Computed values

Within vdW-DF-cx, CaRhIn (space group Pnma) is found to have an atomic volume of 22 A^3/atom. Within vdW-DF-cx, BaLa2Pt (space group R-3m, rhombohedral) is found to have an atomic volume of 37 A^3/atom.